r²SCAN+U predicts that LaV3O6 (P4_2/n, #86) has a volumetric mass density of 5.75 g/cm3.

r2SCAN meta-GGA gives NaHg4SbTe3 (P-43m, #215) a volumetric mass density of 7.38 g/cm3, an E_compound − E_competing phases of 34 meV/atom, a cohesive energy Ec of 1.63 eV atom⁻¹ and a total DOS at the Fermi energy of 0.01 per eV per atom.

r2SCAN meta-GGA predicts that KNaTiF6 (Pnma, #62) has a volumetric mass density of 2.79 g/cm3, an E_compound − E_competing phases of 19 meV/atom and a cohesive energy Ec of 4.80 eV atom⁻¹.

r²SCAN+U predicts that SrMnO2(SO4) (P-1) has a volumetric mass density of 4.32 g/cm3 and an E_compound − E_competing phases of 75 meV/atom.